DFT results

Formula, Symmetry, System, Theory, Remark, Result
amorphous InGaZnO_x (In/Ga/Zn molar ratio 3/2/1), -, "O atom (neighbours Ga at 1.83 Å (which has 4 O), In at 2.05 Å (5 O), In at 2.14 Å (6 O)), pristine, quenched model 1", HSE06 ΔSCF on r2SCAN geometries, not checked against measurements; a learned potential made the glass, "O 1s chemical shift in binding energy, referenced to the average of all O sites in the defect-free film 0.10 eV"
amorphous Na2Si2O5, -, "reaction Na-O + H2O → Na-OH + H-O of one molecule with one Na-O bond, at one 2.48 Å bond picked for a low transition state, with the attacked Na bonded to 4 O, and the leaving O to 1 Si and 3 Na at angles of 96°, 120° and 121° to the bond", rev-vdW-DF2 on r2SCAN+rVV10 geometries, "barely checked against measurements; a learned potential made the glass; other bonds change too; probably about 0.2 eV too low, to judge by coupled cluster on molecules; the search is unsure in glasses with a metal; leaves out any barrier to the bond's final parting; includes a lasting rearrangement of the glass", transition-state energy relative to the gas-phase molecule and pristine glass -0.54 eV
2H-aluminum nitride, -, "point defect As_Al, 1E20 defects/cm3 of charge -2, As relaxes away from the ideal site, phonon scattering by carriers not included", PBEsol (partly with r2SCAN force constants) + T-matrix and Boltzmann transport, "the same calculation in r2SCAN missed its lab check on dopants that give free carriers; the defect's scattering is probably a little low; from a small supercell, whose images affect the defect strongly", in-plane (⊥ c) lattice thermal conductivity at 300 K 80.8 W/(m·K); κ_L ∥ c at 300 K 85.3 W/(m·K)
gas-phase reaction Mg(NEt2)2 → Mg(NEt2) + NEt2, -, -, PBE0-D3(BJ), -, reactant Mg-N distance to the leaving group 1.909 angstrom; total Mayer-Wiberg bond order to the leaving ligand 0.39; relaxed force constant of the breaking bond 251 N/m; Bader fragment charge of the leaving ligand before dissociation -0.84 e; electronic bond dissociation energy without fragment relaxation 291 kJ/mol
low-k organosilicate glass (SiCOH) with a 2:3 CH3:Si ratio (Si₂₇C₁₈O₄₅H₅₄ supercell), -, one He atom, r2SCAN+rVV10, "not checked against measurements; the glass is a bond-switching model; in some cells the gas only turns or shifts at the saddle, or a lower path may be missing, or what the saddle joins is unconfirmed, or the barrier is only a lower bound for its path", "permeation energy barrier ΔE_perm (top of the easiest pathway through the glass, with the free gas as zero), median value for 5 cells 0.08 eV; ZPE-corrected E_a for permeation (energy maximum on the lowest-barrier route through the amorphous solid, relative to the free gaseous permeant, median of 5 cells) 0.11 eV; energy barrier for diffusion along the easiest path through the glass (highest point minus lowest-energy site, median of 5 supercells) 0.12 eV; diffusion barrier including zero-point energy, from the lowest-energy site to the top of the easiest path through the glass (median over 5 cells) 0.13 eV"
bare Pt(111), -, "O atom (in C5MoO5; bonded to C; O-C 1.16 Å; one of 3 alike) of the adsorbed product of the step Mo(CO)6 → Mo(CO)5* + CO*, coverage 0.94 per nm²", r2SCAN on r2SCAN+rVV10 geometries, the program warned about the relaxation's electronic state; the product may have lower forms, "Q_Bader of O (ground state) -1.12 e; Q_Bader of O (final state, incl. core-hole charge) -0.73 e; adsorbate's uptake of Bader electrons in response to core ionisation (overstates the charge transfer) 0.84; initial-state O 1s CLS range over like atoms (max − min) 0.19 eV"
gas-phase dissociative electron attachment e⁻ + AlMe2I → AlMe2⁻ + I, -, -, r2SCAN-D4//ωB97X-D3(BJ), not checked against measurements, thermochemical threshold at 0 K 2.98 eV
ZrO₂ (polar orthorhombic Pca2₁) doped with Bi on 6.25% of the cation sublattice and charge-balanced by vacancies on 1.56% of O sites, -, "mechanically free, single SQS configuration Zr₃₀Bi₂O₆₃, uniform polarization flip, spacer layers turn polar and polar layers turn into spacers", LDA, not checked against measurements, activation barrier for ferroelectric switching 35.3 meV per formula unit; E_reversed − E_initial (dopants fixed in place) 26.0 meV per formula unit; spontaneous polarization P_s (half the switched charge along c) 49.2 μC/cm2
O₃* dissociation to O₂* + O* on O/Ir(111) with an initial coverage of 5.8 O atoms/nm², -, in-plane cell area 1.03 nm², harmonic transition-state theory on optB88-vdW//rev-vdW-DF2, the same calculation in rev-vdW-DF2 missed its lab check on clean surfaces' barriers; no saddle was found on the path, "log10(k_rev/s⁻¹) at 300 °C, per site at unit coverages -1.2; log10 of the probability of reaction per impinging gas molecule at 300 °C, provided the layer does not block it 0.0"
"InGaZnO₄ (amorphous, low density, 4.75 g/cm³)", -, "O atom (bonded to 1 In and 2 Ga at 1.86 to 2.14 Å), pristine, quenched model 4", HSE06 on r2SCAN geometries, such values missed their lab check; a learned potential made the glass, ¹⁷O NMR quadrupolar coupling parameter C_Q 6.04 MHz
amorphous gallium zinc oxide with an atomic Ga:Zn ratio of 2:1, -, "Ga atom (neighbours O at 1.81, 1.84, 1.86 and 1.86 Å; nearest metal Zn at 3.12 Å; 4.67 Å from the defect) at an O vacancy (charge +1; the missing O was bonded to 2 Ga and 1 Zn; nearest metals Zn at 1.6 Å, Ga at 1.7 Å, Ga at 3.1 Å, Ga at 3.3 Å and Ga at 3.3 Å)", HSE06 on r2SCAN geometries, not checked against measurements; a learned potential made the glass; this method's Ga and In couplings were 30 to 70% too small in two measured radicals; the isotropic part lacks core polarization; this form is never the stable one in HSE06, ⁶⁹Ga isotropic HFC constant 39.5 MHz; ⁶⁹Ga hyperfine tensor eigenvalue closest to zero 37.9 MHz; intermediate-magnitude principal component of the gallium-69 hyperfine interaction 38.2 MHz; largest-magnitude principal value of the ⁶⁹Ga hyperfine tensor 42.4 MHz
m-hafnia, -, "Zr_Hf-Hᵢ complex, charge -1, C1 symmetry, local vibrational mode: the highest of 3", r²SCAN, -, proportion of the vibrational mode's kinetic energy localised on the hydrogen of the defect 0.98
tantalum hemicarbide, P3̄m1, "dissolved Ag, chemical potentials bounded by the elemental phases or spontaneous vacancy formation, competing compounds not considered", PBEsol on r2SCAN geometries, the same calculation in r2SCAN missed its lab check, "equilibrium E_a for Ta-vacancy-assisted diffusion from the ground-state site, Ta-rich 7.74 eV; C-rich equilibrium activation enthalpy of diffusion via V_Ta, with its most stable site as the zero of energy 6.74 eV"
"dehydrated a-SiO₂ (strained, exposed Si sites, 1.4 free OH nm⁻²)", -, "P atom (bonded to 3 H, and to Si of the surface) of intact adsorbed PH3, θ = 0.69 nm⁻²", r2SCAN on r2SCAN+rVV10 geometries, "one small patch, and a learned potential made the glass; the surface is metastable, as it has a lower form", "Q_Bader of P (ground state) 1.45 e; Q_Bader of P (final state, incl. core-hole charge) 0.17 e; adsorbate's uptake of Bader electrons in response to core ionisation (overstates the charge transfer) 0.22"
"freestanding (001)-oriented ZrO₂ thin film 6 cation layers thick, cut from the ferroelectric orthorhombic Pca2_1 phase", -, "1×2 slab, polar c axis, OH⁻ and H⁺ adsorbed on the positive and negative faces respectively, 1 of each per 53 Å² cell", r2SCAN+rVV10, not checked against measurements, "avg. O bond length (O CN = 2, negative polar face) 1.98 angstrom; mean QTAIM charge of O coordinated by 2 cations at the negative-polarization surface -1.24 e; avg. O bond length (O CN = 3, negative polar face) 2.15 angstrom; mean QTAIM charge of O coordinated by 3 cations at the negative-polarization surface -1.35 e; avg. O bond length (O CN = 4, negative polar face) 2.24 angstrom; mean QTAIM charge of O coordinated by 4 cations at the negative-polarization surface -1.38 e"
gaseous IrHF2, -, -, ωB97M-V//PBE0-D3(BJ), -, relative energy of the broken-symmetry singlet (triplet = 0) 28.2 kJ/mol
ThCr2Si2-type YIr₂Si₂, -, -, TASK, not checked against measurements, "a-axis ρ₀λ figure of merit in the constant-mean-free-path approximation 21.3 ×10⁻¹⁶ Ω m²; product of bulk resistivity and electron mean free path for current along c, with constant mean free path 12.5 ×10⁻¹⁶ Ω m²; product of bulk resistivity and electron mean free path, averaged over current directions, with constant mean free path 17.3 ×10⁻¹⁶ Ω m²"
gas-phase reaction MoH6 + H2O → MoH5(OH) + H2, -, -, CCSD(T)//PBE0-D3(BJ), not checked against measurements, ΔH_298K for the reaction -151.9 kJ/mol
C14 SrMg2, P63/mmc, r2SCAN structure, PBEsol, -, areal ballistic conductance for transport normal to the (0001) plane 0.327 ×10¹⁵ S/m²; areal ballistic conductance for transport normal to the (101̄0) plane 0.383 ×10¹⁵ S/m²; areal ballistic conductance for transport normal to the (112̄0) plane 0.397 ×10¹⁵ S/m²; areal ballistic conductance for transport normal to the (101̄1) plane 0.387 ×10¹⁵ S/m²
bond scission of adsorbed CH₃N(CH₂)CH₂CH₂N(CH₃)CH₃ that gives CH₃N(CH₃)CH₂CH₂NCH₃* and CH₂* on the Si-terminated (111) surface of CoSi₂, -, -, harmonic transition-state theory on RPBE//rev-vdW-DF2, -, "200 °C forward rate constant, log10(k/s⁻¹) 8.1; 300 °C forward rate constant, log10(k/s⁻¹) 9.0; 400 °C forward rate constant, log10(k/s⁻¹) 9.7; log10(k_rev/s⁻¹) at 300 °C, per site at unit coverages 3.0"
rutile SnO2, P42/mnm, "Fe on Sn's site, charge +1, spin 3/2, about D2h symmetry, nucleus: Sn with 6 O at 2.06 to 2.09 Å, 5.86 Å from the atom with the most spin, mean of 4 alike", HSE06, the ground state is unsure, spin-up minus spin-down electron count in the atom's Voronoi cell 0.000 electrons
BCl₃(ads) on freestanding ML-WS₂, -, molecularly adsorbed at 0.72 per nm², RPBE-D3//r2SCAN+rVV10, not checked against measurements, E_ad (negative values indicate attraction to the surface) -0.39 eV
"CF bound to hydroxylated α-Al₂O₃(0001), areal density of bridging OH 15.3/nm²", -, molecularly adsorbed at 0.73 per nm², r2SCAN+rVV10, -, net atoms-in-molecules (Bader) charge on the adsorbate -0.20 e; vacuum energy level shift on adsorption 0.69 eV; absolute Hirshfeld spin moment of the adsorbate 0.82 Bohr magnetons
gas-phase reaction Zr(MeCp)(OiPr)3 → Zr(MeCp)H(OiPr)2 + Me2CO, -, -, transition-state theory on ωB97M(2)//ωB97M-V, not checked against measurements; the saddle lies below the separated products, log10 of the high-pressure-limit unimolecular rate constant k∞ in s⁻¹ at 200 °C -9.3; log10 of the high-pressure-limit unimolecular rate constant k∞ in s⁻¹ at 300 °C -5.5; log10 of the high-pressure-limit unimolecular rate constant k∞ in s⁻¹ at 400 °C -2.8